## Pb$_4$Sn$_2$S$_3$Se$_3$ in #25, neutral lead monovacancy (site 2 of 4), relative to the pure elements, supercell of 24 atoms
MS1 results
E$_{form}$: 1.25 eV

## KAs$_4$O$_6$Br in #191, neutral oxygen monovacancy, relative to the pure elements, supercell of 36 atoms
DFT (LDA) results
remark: doubtful: it includes the strain energy of another functional's geometry
E$_{form}$: 3.46 eV

## ScAgPtO4 in Imma, neutral O vacancy (next to 1 Ag, 1 Pt and 2 Sc), 28-atom cell, from the pure elements
r2SCAN+D3(BJ) results
E$_{form}$: 2.75 eV

## Mg$_4$SnSiO$_8$ in #12, neutral silicon self-interstitial, relative to the pure elements, supercell of 28 atoms
MACE-MPA-0+D3(BJ) (machine-learned potential) results
E$_{form}$: 3.48 eV

## AuSn$_3$ in #5, neutral antisite tin on the gold sublattice, 32-atom cell, Sn-rich growth conditions
DFT (LDA) results
remark: doubtful: it includes the strain energy of another functional's geometry
E$_{form}$: 0.18 eV

## Ta$_6$Ga$_5$ in #194, neutral tantalum monovacancy (11-fold site), 44-atom cell, Ta-rich growth conditions
DFT (r2SCAN) results
E$_{form}$: 2.46 eV

## TiMo$_3$S$_7$Se in #6, neutral sulfur monovacancy (site 7 of 7), relative to the pure elements, supercell of 24 atoms
vdW-DF-cx results
remark: doubtful: it includes the strain energy of another functional's geometry
E$_{form}$: 3.63 eV

## TiCoNi$_2$Si$_2$ in #11, neutral antisite titanium on the silicon sublattice (7-fold site), relative to the pure elements, supercell of 24 atoms
DFT-PBEsol results
E$_{form}$: 1.36 eV

## Hg$_7$ZnSe$_3$Te$_5$ in #8, neutral mercury monovacancy (site 2 of 7), relative to the pure elements, supercell of 48 atoms
r2SCAN+SOC results
remark: doubtful: it includes the strain energy of another functional's geometry
E$_{form}$: 1.84 eV

## Ta3Bi2S6 in P63/mcm, neutral He interstitial, 44-atom cell, from the pure elements
DFT-PBEsol results
E$_{form}$: 0.31 eV

## ScCo$_2$In in #123, neutral antisite indium on the scandium sublattice, relative to the pure elements, supercell of 32 atoms
DFT-PBEsol results
E$_{form}$: 1.27 eV

## VPt$_6$Pd in #123, neutral platinum monovacancy (next to 2 Pd, 8 Pt and 2 V), relative to the pure elements, supercell of 32 atoms
r2SCAN+rVV10 results
remark: doubtful: it includes the strain energy of another functional's geometry
E$_{form}$: 1.66 eV

## MgIr$_2$In in #225, neutral indium monovacancy, relative to the pure elements, supercell of 32 atoms
vdW-DF-C09 results
remark: doubtful: it includes the strain energy of another functional's geometry
E$_{form}$: 4.35 eV

## TiNbO4 in Cm, neutral Nb vacancy (site 2 of 3), 36-atom cell, from the pure elements
hybrid DFT (HSE06) results
remark: doubtful: it includes the strain energy of another functional's geometry
E$_{form}$: 1.61 eV

## Sb$_3$Se$_4$ in #166, neutral antimony monovacancy (site 1 of 2), 49-atom cell, Se-rich growth conditions
HSE06+D3(BJ) results
remark: doubtful: it includes the strain energy of another functional's geometry
E$_{form}$: -1.50 eV

## Nb$_{11}$W in #71, neutral niobium monovacancy (site 3 of 5), 36-atom cell, Nb-rich growth conditions
hybrid DFT (HSE06) results
remark: doubtful: it includes the strain energy of another functional's geometry
E$_{form}$: 3.75 eV

## RuCu$_5$ in #12, neutral interstitial carbon atom, 30-atom cell, Ru-rich growth conditions
DFT (r2SCAN) results
E$_{form}$: 1.27 eV

## Hf$_6$IrSb$_2$ in #157, neutral hafnium monovacancy (13-fold site), relative to the pure elements, supercell of 27 atoms
DFT-PBEsol results
E$_{form}$: 2.65 eV

## Pb$_6$SeTe$_5$ in #47, neutral tellurium monovacancy (site 3 of 3), relative to the pure elements, supercell of 24 atoms
hybrid DFT (HSE06) results
remark: doubtful: it includes the strain energy of another functional's geometry
E$_{form}$: 2.20 eV

## Pd5CuAl6 in P2/m, neutral O interstitial, 24-atom cell, from the pure elements
MACE-MPA-0 (machine-learned potential) results
E$_{form}$: -1.49 eV

## Zr$_3$Ta$_2$Ti$_3$Si$_8$ in #6, neutral tantalum monovacancy (site 2 of 2), relative to the pure elements, supercell of 32 atoms
DFT-PBEsol results
E$_{form}$: 2.36 eV

## YRhBC in #129, neutral rhodium self-interstitial, relative to the pure elements, supercell of 32 atoms
DFT-PBEsol results
E$_{form}$: 2.85 eV

## Ti$_2$SiAsTe$_2$, neutral antisite arsenic on the titanium sublattice in a sheet, relative to the pure elements, supercell of 24 atoms
hybrid DFT (HSE06) results
remark: doubtful: it includes the strain energy of another functional's geometry
E$_{form}$: 3.75 eV

## MgCdZn$_4$S$_6$ in #160, neutral antisite zinc on the cadmium sublattice, relative to the pure elements, supercell of 48 atoms
PET-OMAD-S (machine-learned potential) results
E$_{form}$: -0.54 eV

## In$_2$GaAlP$_4$ in #7, neutral phosphorus monovacancy (next to 1 Al, 2 Ga and 1 In), relative to the pure elements, supercell of 32 atoms
DFT (r2SCAN) results
E$_{form}$: 3.49 eV

## Rh2NiInB in P4/mmm, neutral In vacancy, 30-atom cell, from the pure elements
optB88-vdW results
remark: doubtful: it includes the strain energy of another functional's geometry
E$_{form}$: 3.51 eV

## Sc$_4$InGaN$_6$ in #25, neutral scandium monovacancy (site 4 of 4), relative to the pure elements, supercell of 24 atoms
MS1 results
E$_{form}$: 9.74 eV

## Ni$_3$InSnSe$_2$ in #166, neutral selenium monovacancy, relative to the pure elements, supercell of 28 atoms
hybrid DFT (HSE06) results
remark: doubtful: it includes the strain energy of another functional's geometry
E$_{form}$: 2.62 eV

## Sc$_2$IrInO$_8$ in #65, neutral oxygen monovacancy (next to 1 Ir), relative to the pure elements, supercell of 24 atoms
DFT-PBEsol results
E$_{form}$: 2.05 eV

## Ba$_6$HfO$_8$ in #225, neutral interstitial argon atom, relative to the pure elements, supercell of 30 atoms
DFT-PBEsol results
E$_{form}$: 0.28 eV

## PdNi7 in Fm-3m, neutral Ni vacancy (next to 12 Ni), 32-atom cell, Ni-rich
DFT-PBEsol results
E$_{form}$: 1.76 eV

## Ba$_2$Ti$_2$O$_5$ in #123, neutral titanium self-interstitial, relative to the pure elements, supercell of 36 atoms
DFT (r2SCAN) results
E$_{form}$: 4.51 eV